Calculated properties

interstitial H near the interface of HfO2 on In-terminated InP(001), 1.5 Å into the InP from interface 2, the lower cation-terminated (001) face of InP against HfO2, bonded to 1 P at charge +1, bonded to 1 P at charge -1
functional: r2SCAN meta-GGA
remark: one site in one model; shallow levels aren't counted
q (E_VBM ≤ E_F ≤ E_CBM, InP): 1 e